orthorhombic niobium nickel arsenide NbNiAs (space group Pnma, #62) by DFT-HSE06 -> theoretical band gap 0.0 eV